Calculated properties

When a rhombohedral Sc$_4$Rh$_2$CoPd(10-10) slab (R-3m, rhombohedral) (3.9 Å thin film) is calculated with HSE06 (remark: doubtful: it includes the strain energy of another functional's geometry), the surface energy γ is 1.8 J/m^2.

We ran PET-OMat-S (machine-learned potential) on a cubic TaVRuAl(110) slab (F-43m, cubic) (8.7 Å thin film) and found that its surface energy γ is 2.2 J/m^2.

When a monoclinic BaTeSe$_2$(001) slab (C2/c, monoclinic) (3.6 Å thin film) is calculated with PBEsol, the surface energy γ is 0.3 J/m^2.

When a cubic Mg$_2$ScPd(110) slab (F-43m, cubic) (4.7 Å thin film) is calculated with PET-OMat-S (machine-learned potential), the surface energy γ is 0.8 J/m^2.

When the (100) surface of Co2Ge3O8 (C2/m) (9.5 Å film) is calculated with PBEsol, the surface energy γ is 0.5 J/m^2.

When a monoclinic Sc$_2$AgGa$_2$(010) slab (C2/m, monoclinic) (8.5 Å thin film) is calculated with rMS-RPBEl (remark: doubtful: it includes the strain energy of another functional's geometry), the surface energy γ is 1.4 J/m^2.

When a tetragonal NbVB(100) slab (I4/mmm, tetragonal) (6.6 Å thin film) is calculated with MACE-MPA-0 (machine-learned potential), the surface energy γ is 2.8 J/m^2.

When a monoclinic Mo$_2$N$_3$(010) slab (Cm, monoclinic) (17.1 Å thin film) is calculated with optB88-vdW (remark: doubtful: it includes the strain energy of another functional's geometry), the surface energy γ is 2.6 J/m^2.

We ran r2SCAN on a hexagonal Mn$_4$ZnGaC$_2$(11-20) slab (P-6m2, hexagonal) (7.1 Å thin film) (remark: doubtful) and found that its surface energy γ is 1.9 J/m^2.

When the (10-10) surface of Hf3Rh2NiGa3 (P-62m) (18.4 Å film) is calculated with PBEsol, the surface energy γ is 2.3 J/m^2.

When a tetragonal Zr$_2$InAl(100) slab (I-4m2, tetragonal) (4.1 Å thin film) is calculated with LDA (remark: doubtful: it includes the strain energy of another functional's geometry), the surface energy γ is 1.7 J/m^2.

We ran BEEF-vdW on an orthorhombic MgSc$_3$In(010) slab (Cmcm, orthorhombic) (10.3 Å thin film) (remark: doubtful: it includes the strain energy of another functional's geometry) and found that its surface energy γ is 1.5 J/m^2.

When a tetragonal Hf$_4$AlP(101) slab (P4/mcc, tetragonal) (8.2 Å thin film) is calculated with PBEsol, the surface energy γ is 2.1 J/m^2.

We ran r2SCAN+D4 on the (311) surface of cuprite (Cu$_2$O) (5.1 Å thin film) (remark: doubtful: it includes the strain energy of another functional's geometry) and found that its surface energy γ is 0.9 J/m^2.

When a monoclinic RbGeF$_2$Cl(010) slab (P2$_1$/m, monoclinic) (15.0 Å thin film) is calculated with optB88-vdW (remark: doubtful: it includes the strain energy of another functional's geometry), the surface energy γ is 0.3 J/m^2.

When an orthorhombic Mg$_3$S$_2$Se(100) slab (Immm, orthorhombic) (5.6 Å thin film) is calculated with r2SCAN+SOC (remark: doubtful: it includes the strain energy of another functional's geometry), the surface energy γ is 1.1 J/m^2.

When an orthorhombic RbO$_4$Br(100) slab (Pnma, orthorhombic) (14.1 Å thin film) is calculated with SCAN (remark: doubtful: it includes the strain energy of another functional's geometry), the surface energy γ is 0.2 J/m^2.

We ran HISS on a tetragonal Fe$_4$Pd$_4$Ni(001) slab (I4/mmm, tetragonal) (5.4 Å thin film) (remark: doubtful: it includes the strain energy of another functional's geometry) and found that its surface energy γ is 1.4 J/m^2.

When an orthorhombic CoCuInBi(110) slab (Pmc2$_1$, orthorhombic) (12.9 Å thin film) is calculated with MACE-MPA-0 (machine-learned potential), the surface energy γ is 0.6 J/m^2.

We ran r2SCAN on an orthorhombic TlFeBr$_4$(001) slab (Pnna, orthorhombic) (15.2 Å thin film) (remark: not the ground state) and found that its surface energy γ is 0.1 J/m^2.

We ran PBEsol+D3(BJ) on an orthorhombic Mg$_2$GeSiN$_4$(110) slab (Pmn2$_1$, orthorhombic) (8.4 Å thin film) (remark: doubtful: it includes the strain energy of another functional's geometry) and found that its surface energy γ is 2.1 J/m^2.

When a rhombohedral Zr$_2$ZnN(11-20) slab (R-3m, rhombohedral) (8.1 Å thin film) is calculated with r2SCAN+SOC (remark: doubtful: it includes the strain energy of another functional's geometry), the surface energy γ is 1.9 J/m^2.

When the (010) surface of GaAl2N3 (Cc) (4.7 Å film) is calculated with r2SCAN, the surface energy γ is 2.4 J/m^2.

When a trigonal La$_3$N$_2$S(11-20) slab (P-3m1, trigonal) (9.5 Å thin film) is calculated with vdW-DF3-opt1 (remark: doubtful: it includes the strain energy of another functional's geometry), the surface energy γ is 1.4 J/m^2.